Computed values

bare Ru(0001), reaction Hf(NMe2)4 → C8H23HfN4* + H* (by C-H scission; Hf(NMe2)4 = tetrakis(dimethylamido)hafnium) at a full inhibitor layer of butylphosphonic acid (bound by BuPO3H2 → PC4H10O3* + ½ H2; 5.7 per nm²), 1.57 nm² cell, gas at 10 Pa; transition-state theory on r2SCAN+rVV10 (remark: not checked against measurements; a surface atom is drawn up, over an unknown barrier; from a constrained structure, not a true saddle; its electronic state is in doubt; the reference layer relaxed to a lower form; with estimated vibrations); log10 of the pre-exponential factor for the reaction from the adsorbed state in s⁻¹ at 250 °C: 8.6; log10 of the rate constant from the adsorbed state in s⁻¹ at 250 °C: -75.5
amorphous SiO2 with 4.1 OH per nm², reaction O-[C4H12NSi]* + Ru(EtCp)2 → O-Ru(EtCp)* + [C4H12NSi]EtCp (Ru(EtCp)2 = bis(ethylcyclopentadienyl)ruthenium) at a full inhibitor layer of bis(dimethylamino)dimethylsilane (bound by SiMe2(NMe2)2 + H* → SiC4H12N* + C2H7N; 2.1 per nm²), 1.45 nm² cell, gas at 10 Pa; transition-state theory on r2SCAN+rVV10 (remark: not checked against measurements; from a constrained structure, not a true saddle; one patch of a glass that a learned potential made; the slab has a lower form; with estimated vibrations); log10 of the pre-exponential factor for the reaction from the adsorbed state in s⁻¹ at 250 °C: 11.1; log10 of the rate constant from the adsorbed state in s⁻¹ at 250 °C: -29.9